Calculated properties

We ran r²SCAN on cubic BP (boron phosphide) (F-43m) (shear plane (111), shear direction [11-2], remaining stresses zero) and found that its change in volume when sheared to 1.4% strain is 0.0 %, its change in volume when sheared to 3.5% strain is 0.0 %, its change in volume when sheared to 7% strain is 0.0 %, its change in volume when sheared to 10.5% strain is 0.1 %, its change in volume when sheared to 14% strain is 0.1 % and its change in volume when sheared to 17.5% strain is -0.1 %.
We ran r²SCAN on NbAl3 (I4/mmm) (D022 structure, in biaxial tension in (110), equal strains in the plane, free along its normal) (remark: past the first instability in r2SCAN) and found that its dilatation (V − V0)/V0 at ε_biaxial = 14% is 26.8 %, its dilatation (V − V0)/V0 at ε_biaxial = 16% is 30.9 %, its dilatation (V − V0)/V0 at ε_biaxial = 18% is 35.2 %, its dilatation (V − V0)/V0 at ε_biaxial = 20% is 39.4 %, its dilatation (V − V0)/V0 at ε_biaxial = 22% is 43.8 % and its dilatation (V − V0)/V0 at ε_biaxial = 24% is 48.2 %.
When FeAl (Pm-3m) (in tension along [111], other stresses relaxed) is calculated with r²SCAN (remark: a lower, probably false magnetic state was set aside; run without spin, though a magnetic state lies lower at the highest stress; past the first instability in r2SCAN), the dilatation at 32.5% applied strain in tension is 16.9 %.
When an ordered alloy formed by replacing 1 out of every 16 Si atoms with Te in Si (silicon) (Fd-3m) (charge-neutral Si15Te cell with R3m symmetry, under [111] uniaxial tensile stress, remaining stresses zero) is calculated with r²SCAN (remark: the cell distorts with no load, and only one orientation of that was followed; a metastable form, as the cell has a lower one with no load), the dilatation at 15% applied strain in tension is 10.6 %, the dilatation at 16.2% applied strain in tension is 11.8 %, the dilatation at 16.9% applied strain in tension is 12.5 %, the dilatation at 17.2% applied strain in tension is 12.8 % and the dilatation at 17.5% applied strain in tension is 13.2 %.
We ran r²SCAN on orthorhombic HfO2 (hafnium oxide) (Pca2_1) (polar o-phase (b < c < a setting), (110)[001] shear, remaining stresses relaxed) and found that its change in volume when sheared to 9.2% strain is 1.2 %.
We ran r²SCAN on an ordered alloy formed by replacing 1 out of every 16 W atoms with Mg in W (tungsten) (Im-3m) (neutral W15Mg supercell, space group Pm-3m, uniaxial tension along [100], transverse stresses relaxed) and found that its dilatation at 1% applied strain in tension is 0.4 %, its dilatation at 2.5% applied strain in tension is 1.1 %, its dilatation at 5% applied strain in tension is 2.1 %, its dilatation at 7.5% applied strain in tension is 3.1 %, its dilatation at 10% applied strain in tension is 3.8 % and its dilatation at 12.5% applied strain in tension is 4.4 %.
When an ordered alloy formed by replacing 1 out of every 8 Ti atoms with Cu in TiN (titanium nitride) (Fm-3m) (charge-neutral Ti7CuN8 cell with R3m symmetry, under [100] uniaxial tensile stress, remaining stresses zero) is calculated with r²SCAN (remark: the cell distorts with no load, and only one orientation of that was followed), the dilatation at 9.4% applied strain in tension is 5.3 % and the dilatation at 10% applied strain in tension is 5.6 %.
When an ordered alloy formed by replacing 1 out of every 8 Al atoms with Be in AlN (aluminum nitride) (P6_3mc) (wurtzite-type, uncharged Al7BeN8 cell in space group P3m1, [0001] tensile loading with all other stresses relaxed to zero) is calculated with r²SCAN (remark: the cell distorts with no load, and only one orientation of that was followed), the dilatation at 15% applied strain in tension is 11.7 %, the dilatation at 16.5% applied strain in tension is 13.2 %, the dilatation at 17.5% applied strain in tension is 14.2 %, the dilatation at 18.8% applied strain in tension is 15.6 % and the dilatation at 20% applied strain in tension is 17.2 %.
We ran r²SCAN on hexagonal SiC (silicon carbide) (P6_3mc) (6H phase, sheared along [-12-10] on (10-10), remaining stresses zero) and found that its change in volume when sheared to 21% strain is -0.3 %, its change in volume when sheared to 24.5% strain is -0.6 %, its change in volume when sheared to 28% strain is -1.1 %, its change in volume when sheared to 31.5% strain is -1.8 % and its change in volume when sheared to 35% strain is -2.7 %.
When Hf (P63/mmc) (in tension along [2-1-10], other stresses relaxed) is calculated with r²SCAN, the dilatation at 1% applied strain in tension is 0.5 %, the dilatation at 2.5% applied strain in tension is 1.1 %, the dilatation at 5% applied strain in tension is 2.0 %, the dilatation at 6.2% applied strain in tension is 2.2 %, the dilatation at 6.9% applied strain in tension is 2.3 % and the dilatation at 7.5% applied strain in tension is 2.2 %.
When cubic NbC (niobium carbide) (Fm-3m) (tensile axis ∥ [110], all other σij = 0) is calculated with r²SCAN (remark: past the first instability in r2SCAN), the dilatation at 25% applied strain in tension is 11.5 %, the dilatation at 27.5% applied strain in tension is 12.8 %, the dilatation at 30% applied strain in tension is 14.4 %, the dilatation at 32.5% applied strain in tension is 15.8 %, the dilatation at 35% applied strain in tension is 17.5 % and the dilatation at 37.5% applied strain in tension is 19.0 %.
We ran r²SCAN on NiAl (Pm-3m) (in shear on (110) along [1-10], other stresses relaxed) and found that its change in volume when sheared to 1.4% strain is 0.0 %, its change in volume when sheared to 3.5% strain is 0.0 %, its change in volume when sheared to 7% strain is 0.2 %, its change in volume when sheared to 10.5% strain is 0.3 %, its change in volume when sheared to 14% strain is 0.4 % and its change in volume when sheared to 17.5% strain is 0.6 %.